ScAlF6 in No. 149, temperature: 300 by DFT-HSE06 → c-axis lattice thermal conductivity at 300 K from the Boltzmann transport equation with HSE06 15.67 W m-1 K-1